Computed values

With HSE06, we obtain for A15 RhCr3 (space group Pm-3n) (+0.5% biaxial strain in the (001) plane) a theoretical band gap of 0.0 eV. Experimentally, unstrained RhCr3 (A15, Pm-3n) has a band gap of 0 eV (a metal, no gap).
Calculations on V2Sn (space group I4/mmm) (+4.5% biaxial strain in the (001) plane, other dimensions held) with mBEEF yield a theoretical band gap of 0.0 eV.
Calculations on tetragonal Mg4CsN2As (space group P4/mmm) with HSE06 yield a theoretical band gap of 1.2 eV.
With HSE06, we obtain for tetragonal Y2SbO2 (space group I4/mmm) a theoretical band gap of 0.0 eV.